{"compound": "Ta4Nb2C3", "space_group": "P3m1", "method": "r²SCAN", "resistivity at 300 K [μΩ cm]": 17.4}
{"compound": "CdAu2Al", "space_group": "P4/mmm, #123", "method": "GGA-PBEsol", "resistivity at 300 K [μΩ cm]": 10.6}
{"compound": "La2Ni2GeAs", "space_group": "P-6m2, #187", "method": "GGA-PBEsol", "resistivity at 300 K [μΩ cm]": 61.2}
{"compound": "Ta3In", "space_group": "P4/mmm", "system": "+2.4% uniaxial strain along [001]", "method": "r²SCAN", "resistivity at 300 K [μΩ cm]": 28.2}
{"compound": "Cr3Si-type Mo3Al", "method": "GGA-PBEsol", "resistivity at 300 K [μΩ cm]": 19.3, "experiment": "resistivity 45.9 μΩ cm (293 K)"}
{"compound": "NbVN2", "space_group": "P3m1, #156", "method": "GGA-PBEsol", "resistivity at 300 K [μΩ cm]": 76.3}
{"compound": "TaAu", "space_group": "P4/nmm, #129", "system": "periodic 4/4 multilayer", "method": "GGA-PBEsol", "resistivity at 300 K [μΩ cm]": 25.4}
{"compound": "ordered Ga0.375Al0.625", "space_group": "Cmmm, #65", "method": "r²SCAN", "resistivity at 300 K [μΩ cm]": 5.1}
{"compound": "Cd2InN", "space_group": "R-3m, #166", "method": "GGA-PBEsol", "resistivity at 300 K [μΩ cm]": 40.0}
{"compound": "NiTeSe", "space_group": "P3m1, #156", "method": "r²SCAN", "resistivity at 300 K [μΩ cm]": 23.9}
{"compound": "Hf2NbGa", "space_group": "P4/mmm, #123", "method": "GGA-PBEsol", "resistivity at 300 K [μΩ cm]": 39.1}
{"compound": "TaMoAs2", "space_group": "Imm2", "system": "+2% biaxial strain in the (100) plane, other dimensions held", "method": "GGA-PBEsol", "resistivity at 300 K [μΩ cm]": 28.9}
{"compound": "MgCu", "space_group": "P4/mmm, #123", "method": "GGA-PBEsol", "resistivity at 300 K [μΩ cm]": 4.1}
{"compound": "YNi2Zn", "space_group": "R-3m, #166", "method": "GGA-PBEsol", "resistivity at 300 K [μΩ cm]": 13.8}
{"compound": "ScZn2Ga", "space_group": "P4/mmm, #123", "method": "r²SCAN", "resistivity at 300 K [μΩ cm]": 16.2}
{"compound": "Lu3Zn2Ga", "space_group": "P4/mmm, #123", "method": "GGA-PBEsol", "resistivity at 300 K [μΩ cm]": 34.3}
{"compound": "WV2Ru5", "space_group": "Fmm2", "method": "GGA-PBEsol", "resistivity at 300 K [μΩ cm]": 49.5}
{"compound": "Ti2RuRh", "space_group": "Fm-3m, #225", "method": "r²SCAN", "resistivity at 300 K [μΩ cm]": 35.7}
{"compound": "Ta3Ag", "space_group": "Cmmm, #65", "method": "r²SCAN", "resistivity at 300 K [μΩ cm]": 23.5}
{"compound": "MoTa2W3", "space_group": "Amm2", "method": "r²SCAN", "resistivity at 300 K [μΩ cm]": 4.4}
{"compound": "ordered Sr0.5Ca0.5Si2", "space_group": "I-4m2, #119", "method": "r²SCAN", "resistivity at 300 K [μΩ cm]": 27.9}
{"compound": "TaNb2Pt3", "space_group": "P4/mmm", "method": "r²SCAN", "resistivity at 300 K [μΩ cm]": 10.9}
{"compound": "BaZn4La", "space_group": "F-43m", "method": "GGA-PBEsol", "resistivity at 300 K [μΩ cm]": 100.1}
{"compound": "Zr4Zn3In", "space_group": "P4/mmm", "system": "on the lattice of Zr4Au3In", "method": "GGA-PBEsol", "resistivity at 300 K [μΩ cm]": 31.5}
{"compound": "Sc3CuGa2AlGe2", "space_group": "Amm2, #38", "method": "r²SCAN", "resistivity at 300 K [μΩ cm]": 35.9}
{"compound": "fluorite-type nickel disilicide", "system": "(110) in-plane biaxial strain of -2.25%", "method": "GGA-PBEsol", "resistivity at 300 K [μΩ cm]": 10.8, "experiment": "unstrained NiSi2 (Fm-3m): resistivity 50 μΩ cm"}
{"compound": "V2RhC", "space_group": "R3m, #160", "method": "GGA-PBEsol", "resistivity at 300 K [μΩ cm]": 23.9}
{"compound": "W2RhAl", "space_group": "I4/mmm, #139", "system": "same cell size and shape as W2RhCo", "method": "GGA-PBEsol", "resistivity at 300 K [μΩ cm]": 30.8}
{"compound": "CaTi2Ir2", "space_group": "I4/mmm, #139", "method": "GGA-PBEsol", "resistivity at 300 K [μΩ cm]": 35.0}
{"compound": "infinite-layer SrCuO2", "space_group": "P4/mmm", "method": "GGA-PBEsol", "resistivity at 300 K [μΩ cm]": 9.9}
{"compound": "WMo", "space_group": "Fd-3m", "method": "r²SCAN", "resistivity at 300 K [μΩ cm]": 6.1}
{"compound": "Ti2AlSn", "space_group": "I-4m2, #119", "method": "r²SCAN", "resistivity at 300 K [μΩ cm]": 26.4}